Computed values

| Formula | System | Functional | Remark | ⁶⁷Zn A-tensor principal value closest to zero [MHz] | Principal component of A(⁶⁷Zn) with the second-largest absolute value [MHz] | ⁶⁷Zn principal hyperfine coupling constant (largest in magnitude) [MHz] |
|---|---|---|---|---|---|---|
| α-alumina | N_O–Zn_Al complex, charge +1, spin 1/2, about C1 symmetry, nucleus: Zn with 4 O at 1.84 to 2.01 Å and 1 N at 2.22 Å, part of the defect, 2.22 Å from the atom with the most spin | DFT-HSE06 | this charge is never the stable one; the isotropic part lacks core polarization | -11.9 | -14.9 | -22.4 |